NbSiBi (P4/nmm) by PET-OMat-S (machine-learned potential) => atomic volume 19.9 Å3/atom